Simulation summary

| Crystal | System | Method | Hirshfeld spin population on the disilylamido ligand |
|---|---|---|---|
| gaseous ZrCl3(NSi2H6)⁻ | doublet, anion of: trichloro(disilylamido)zirconium | ωB97X-D3(BJ) | 0.09 |